Simulation summary

PBE+U run on ilmenite MnNiO3 finished: lattice constant a = 4.978 Å, lattice constant c = 13.77 Å; vs expt.: a = 4.905 Å (ilmenite, 298 K)